First-principles data

- Co2Te2ClBr (Pmm2): r²SCAN+rVV10 (remark: doubtful) N(E) within ~0.2 eV of EF 0.309 states/eV per atom, electron spin polarization in an energy window around EF 4.10 %
- SrMnSb2 (100) (P4/nmm), 4.4 Å thick layer: r²SCAN (remark: not the ground state) N(E) within ~0.2 eV of EF 0.307 states/eV per atom, electron spin polarization in an energy window around EF -12.25 %, max. atomic spin moment ms 3.800 μB
- BaLa2Pt (11-20) (R-3m), 8.4 Å thick layer: r²SCAN N(E) within ~0.2 eV of EF 1.673 states/eV per atom
- Zr2InAl (100) (I-4m2), 6.2 Å thick layer: GGA-PBEsol N(E) within ~0.2 eV of EF 0.939 states/eV per atom
- IrInO4 (P2/c), (001) surface, 7.9 Å film: GGA-PBEsol N(E) within ~0.2 eV of EF 0.699 states/eV per atom
- Pd4NiAl5 (P4/mmm), (110) surface, 8.5 Å film: r²SCAN+rVV10 N(E) within ~0.2 eV of EF 0.407 states/eV per atom
- Fe5CoNi4 (110) (P4/mmm), 7.0 Å thick layer: HSE12s N(E) within ~0.2 eV of EF 0.206 states/eV per atom, electron spin polarization in an energy window around EF 13.45 %, max. atomic spin moment ms 3.501 μB
- SrCu3, (11-20) film, about 10 Å thick, with Au for the outermost Cu: r²SCAN (remark: doubtful) N(E) within ~0.2 eV of EF 0.396 states/eV per atom
- Mo2Si3C5 (010) (Imm2), 22.9 Å thick layer: r²SCAN+SOC N(E) within ~0.2 eV of EF 0.443 states/eV per atom
- TaIr3 (0001) (R-3m), 17.8 Å thick layer: HSE06 N(E) within ~0.2 eV of EF 0.407 states/eV per atom
- ZrTi3Te8 (R-3m), two-dimensional (2D) nanosheet, 1-layer-thick film: LDA (remark: doubtful) N(E) within ~0.2 eV of EF 0.323 states/eV per atom
- Ti3Co2Al3 (10-10) (P-62m), 17.4 Å thick layer: r²SCAN N(E) within ~0.2 eV of EF 0.659 states/eV per atom
- YScAg4 (Cmmm), (100) surface, 10.2 Å film: r²SCAN+rVV10 N(E) within ~0.2 eV of EF 0.584 states/eV per atom
- NbNi2Al3 (110) (P4/mmm), 8.1 Å thick layer: WC N(E) within ~0.2 eV of EF 0.639 states/eV per atom
- Sr3PdCu (P21/m): HSE06 N(E) within ~0.2 eV of EF 0.441 states/eV per atom
- Ni2B (Fm-3m), (311) surface, 8.7 Å film: r²SCAN+rVV10 N(E) within ~0.2 eV of EF 0.412 states/eV per atom
- Ta5Mo4 (110) (I4/mmm), 6.8 Å thick layer: GGA-PBEsol N(E) within ~0.2 eV of EF 0.935 states/eV per atom
- Pt2Au, film with its surfaces parallel to the (0001) planes, film thickness ~14 Å, {111}-oriented with respect to the parent cubic axes, Ni in place of the outermost Pt: r²SCAN (remark: doubtful: the cell isn't fully relaxed) N(E) within ~0.2 eV of EF 0.908 states/eV per atom, electron spin polarization in an energy window around EF -40.92 %, max. atomic spin moment ms 0.947 μB
- TaPt5 (100) (C2/m), 12.6 Å thick layer: r²SCAN N(E) within ~0.2 eV of EF 0.786 states/eV per atom
- ScRh3 (Pm-3m): GGA-PBEsol N(E) within ~0.2 eV of EF 0.914 states/eV per atom, mean magnitude of the group velocity on the Fermi surface 4.012 10⁵ m/s
- Mg3Y3Zn2Al, film with its surfaces parallel to the (10-10) planes, about 13 Å thick, orientation given in the ordered crystal's axes, with gadolinium in place of the outermost yttrium: HSE06 N(E) within ~0.2 eV of EF 0.513 states/eV per atom, electron spin polarization in an energy window around EF 3.14 %, max. atomic spin moment ms 7.372 μB
- Pt3CuAl2 (110) (P4/mmm), 6.0 Å thick layer: TASK (remark: doubtful) N(E) within ~0.2 eV of EF 0.415 states/eV per atom
- Nb8Fe (Fmmm): LDA N(E) within ~0.2 eV of EF 1.011 states/eV per atom
- K2N2Cl (010) (C2/m), 10.5 Å thick layer: HSE06 N(E) within ~0.2 eV of EF 0.431 states/eV per atom